Sr6Sb3O2 [I4/mmm, #139], (101) facet, 9.7 Å slab
functional: AM05
DOS near EF (about ±0.2 eV): 0.750 states/eV per atom

Sc3Rh [Pnma, #62], (010) facet, 4.2 Å slab
functional: vdW-DF2
DOS near EF (about ±0.2 eV): 0.951 states/eV per atom

Fe5GaAl4 [P4/mmm, #123], (110) facet, 8.1 Å slab
functional: PBEsol
DOS near EF (about ±0.2 eV): 0.928 states/eV per atom
degree of spin polarisation around EF: -57.31 %
largest atomic spin magnetic moment: 2.042 μB

TiGa2, film, in (001) orientation,, roughly 12 Å in thickness, outermost Ga sites occupied by Ge
functional: HSE06
DOS near EF (about ±0.2 eV): 0.384 states/eV per atom

VPd [Pnma, #62], (110) facet, 9.8 Å slab
functional: PBEsol
remark: doubtful
DOS near EF (about ±0.2 eV): 1.153 states/eV per atom
degree of spin polarisation around EF: 2.29 %
largest atomic spin magnetic moment: 1.761 μB

VCr [Cmmm, #65]
functional: LDA (VWN)
DOS near EF (about ±0.2 eV): 0.902 states/eV per atom
avg. Fermi velocity vF: 4.679 10⁵ m/s

La4AsTe3 [R-3m, #166]
functional: r2SCAN
DOS near EF (about ±0.2 eV): 0.525 states/eV per atom

Fe2CoNi [R3m, #160], (11-20) facet, 7.4 Å slab
functional: HISS
remark: doubtful: the cells may differ in a second way, such as a distortion that only some of them made, so their differences needn't come from the stated change
DOS near EF (about ±0.2 eV): 0.168 states/eV per atom
degree of spin polarisation around EF: 44.06 %

TiNiCu2, (010) film, about 8 Å thick (on the ordered crystal's own axes), with Ag for the outermost Cu
functional: PBEsol
DOS near EF (about ±0.2 eV): 0.789 states/eV per atom

PtCu3 [I4/mmm, #139], (100) facet, 7.4 Å slab
functional: r²SCAN+D3(BJ)+SOC
DOS near EF (about ±0.2 eV): 0.350 states/eV per atom

C14 Nb2Ni3Si, (10-10) facet, 12.5 Å slab
functional: r2SCAN
DOS near EF (about ±0.2 eV): 1.293 states/eV per atom

MnNiSTe [R3m], sheet, 2 layers
functional: rVV10
DOS near EF (about ±0.2 eV): 0.561 states/eV per atom
degree of spin polarisation around EF: 38.53 %
largest atomic spin magnetic moment: 3.538 μB

4H-Ag, (11-20) facet, 4.3 Å slab
functional: SCAN+rVV10
remark: doubtful
DOS near EF (about ±0.2 eV): 0.452 states/eV per atom

BaGeAs [P-6m2, #187], (11-20) facet, 18.3 Å slab
functional: r²SCAN-L
DOS near EF (about ±0.2 eV): 0.262 states/eV per atom

Ti3Cu4Ge2 [P-62m, #189], (10-10) facet, 10.6 Å slab
functional: r2SCAN
DOS near EF (about ±0.2 eV): 0.607 states/eV per atom

Zr2NbSe6 [C2/m, #12], two-dimensional structure, 2-layer slab
functional: HSE03
DOS near EF (about ±0.2 eV): 0.307 states/eV per atom

Sc3GaO [Cmcm, #63], (110) facet, 9.5 Å slab
functional: PBEsol
DOS near EF (about ±0.2 eV): 0.980 states/eV per atom

In2Se [P-3m1, #164], (0001) facet, 11.1 Å slab
functional: PBEsol
DOS near EF (about ±0.2 eV): 0.424 states/eV per atom

Zr4PtAg [P4/mmm, #123], (110) facet, 9.4 Å slab
functional: r²SCAN+SOC
DOS near EF (about ±0.2 eV): 1.010 states/eV per atom

SrPt2In3 [Cmcm], (110) surface, 13.5 Å film
functional: r2SCAN
DOS near EF (about ±0.2 eV): 0.471 states/eV per atom

AuAl [Pnma, #62], (100) facet, 6.2 Å slab
functional: LDA
DOS near EF (about ±0.2 eV): 0.319 states/eV per atom

GeSiC [I-4m2, #119]
functional: r2SCAN
DOS near EF (about ±0.2 eV): 0.106 states/eV per atom

ThCo, film, in (001) orientation,, roughly 8 Å in thickness, outermost Co sites occupied by Ir
functional: PBEsol
DOS near EF (about ±0.2 eV): 0.689 states/eV per atom

MgV2Ir3 [P4/mmm, #123], (101) facet, 8.2 Å slab
functional: PBEsol
DOS near EF (about ±0.2 eV): 0.881 states/eV per atom